ordered Ba0.5Sr0.5HfO3 (Fm-3m, cubic) by PBEsol → energy relative to the P4/mmm ordering with 33% unlike pairs 3.794 meV/atom